Formula, Case, Functional, Remark, "Onset of the O K-edge absorption (where the cross-section reaches 0.25 Mb, with 1 eV broadening, calibrated to ZnO's measured peak, mean over 61 sites) [eV]", "Onset of the O K-edge absorption (where the cross-section reaches 0.25 Mb, with 1 eV broadening, calibrated to ZnO's measured peak, lowest of 61 sites) [eV]", "Onset of the O K-edge absorption (where the cross-section reaches 0.25 Mb, with 1 eV broadening, calibrated to ZnO's measured peak, highest of 61 sites) [eV]", Scatter (1σ) of the onset of the O K-edge absorption (over 61 sites) [eV], "Onset of the O K-edge absorption (where the cross-section reaches 0.25 Mb, with 1 eV broadening, calibrated to ZnO's measured peak, mean over the 4 sites where it's bonded to 1 Ga and 1 Zn) [eV]", "Onset of the O K-edge absorption (where the cross-section reaches 0.25 Mb, with 1 eV broadening, calibrated to ZnO's measured peak, mean over the 7 sites where it's bonded to 1 Ga and 2 Zn) [eV]"
amorphous InGaZnO₄, hydroxyl's O at interstitial H (charge +1), LAK with a full core hole on r2SCAN geometries, such values missed their lab check; a learned potential made the glass; some sites aren't minima in HSE06; some sites include a lasting rearrangement of the glass, 533.62, 532.44, 534.47, 0.39, 533.64, 534.00